Computed values

## HfGeN2 (space group P4/mmm)
PET-OMAD-S (machine-learned potential) results
bulk modulus K: 214 GPa

## PtCuAl (space group P3m1), on the lattice of NiCuAl
WC results
density of states within about 0.2 eV of the Fermi energy: 0.441 states/eV per atom
Fermi velocity averaged over the Fermi surface: 7.255 10⁵ m/s

## TiNa4P2O9 (space group Cmme, orthorhombic), -1% strain applied along the [001] axis
PBEsol results
V/N: 12.9 A^3/atom

## NaCl-type thallium iodide
PBEsol results
shear modulus (VRH average): 7.40 GPa
Hill Young's modulus EH: 19.55 GPa
C11: 47.42 GPa
C12: 3.68 GPa
C44: 2.83 GPa

## Pt3TeO6 (space group R3)
CHGNet 0.3.0 (machine-learned potential) results
remark: doubtful: it relaxed to a cell whose proportions differ from the given one's by over 8%
C44: 4.66 GPa
Poisson's ratio (Voigt–Reuss–Hill average): 0.306

## AuSb2GaTe5 (space group P-3m1), P-3m1 order with 33% unlike pairs
LAK results
density of states within about 0.4 eV of the Fermi energy: 0.371 states/eV per atom

## beta-lutetium borate, biaxially strained by -2% in the (0001) plane
PBEsol results
electron band mass: 0.49 m_0

## TiPbTe3 (space group Amm2, orthorhombic)
MS2 results
remark: doubtful
density of states within about 0.2 eV of the Fermi energy: 0.429 states/eV per atom